[PBE+D3(BJ)] GaTlS2 (P3m1, No. 156), free-standing 2D crystal, 2 layers (remark: doubtful): electron affinity (EA) = 6.13 eV
[PBE] chalcopyrite CuAlS2 (I-42d), (110) surface, 3.8 Å film: electron affinity (EA) = 3.32 eV
[PBEsol] 2H-WTe2 (P6_3/mmc, No. 194), free-standing 2D crystal, 2 layers: electron affinity (EA) = 3.68 eV
[r2SCAN+D4] SrZn2Sb2 (P-3m1), (10-11) surface, 13.8 Å film: electron affinity (EA) = 3.83 eV
[PBE] Ga4AlP5 (Imm2), (100) surface, 7.8 Å film: electron affinity (EA) = 4.10 eV
[HSE06] GaIn5N6 (10-10) surface (P31m, No. 157), 5.2 Å film: electron affinity (EA) = 4.35 eV
[PBE] Li2RbH3 (11-20) surface (P-3m1, No. 164), 5.0 Å film (remark: doubtful: the cells may differ in a second way, such as a distortion that only some of them made, so their differences needn't come from the stated change): electron affinity (EA) = 1.23 eV
[LDA] AlAgSSe (010) surface (Cc, No. 9), 12.2 Å film: electron affinity (EA) = 4.36 eV
[PBE] ordered GaSe0.75S0.25, free-standing 2D crystal (remark: doubtful): electron affinity (EA) = 3.97 eV
[PBEsol] ordered Sn0.5Ge0.5O2 (001) surface (P2_1/c, No. 14), 7.6 Å film: electron affinity (EA) = 6.25 eV
[SCAN] wurtzite BP (P63mc), (10-10) surface, 13.8 Å film: electron affinity (EA) = 4.47 eV
[PBEsol] ordered PdTe0.5Se1.5, free-standing 2D crystal (remark: doubtful): electron affinity (EA) = 4.09 eV
[r2SCAN] MoS2, free-standing 2D crystal: electron affinity (EA) = 4.39 eV
[PBEsol] Al5InAs6 (Cm), (010) surface, 12.2 Å film: electron affinity (EA) = 4.37 eV
[PBE] ordered GaP0.6As0.4 (11-20) surface (R3m, No. 160), 4.0 Å film: electron affinity (EA) = 3.67 eV
[rSCAN] LiBaTeF (100) surface (P4/nmm, No. 129), 8.9 Å film: electron affinity (EA) = 1.71 eV
[PBE] cubic LaH3 (110) surface, 5.9 Å film: electron affinity (EA) = 1.60 eV
[LDA] hexagonal-diamond Ge (11-20) surface, 10.0 Å film, hydrogen-capped: electron affinity (EA) = 3.40 eV
[HSE06@PBE] wurtzite CdTe (P63mc), (11-20) surface, 11.6 Å film: electron affinity (EA) = 3.77 eV; vs lab value: CdTe (F-43m): electron affinity 4.28 eV (p-type)
[rSCAN] zinc-blende SiGe (F-43m), (110) surface, 5.9 Å film, hydrogen-capped: electron affinity (EA) = 3.13 eV
[PBE+D3(BJ)] beta-Ge3N4 (P63/m), (0001) surface, 4.6 Å film: electron affinity (EA) = 5.67 eV
[HSE06] GaAl4As5 (I-4), (100) surface, 13.5 Å film: electron affinity (EA) = 4.20 eV
[LDA] PtZrS2Se2 (Pm, No. 6), free-standing 2D crystal, 1 layer (remark: doubtful): electron affinity (EA) = 4.93 eV
[PW91] ordered Sn0.5Si0.5O2 (010) surface (Cmmm, No. 65), 12.8 Å film: electron affinity (EA) = 5.64 eV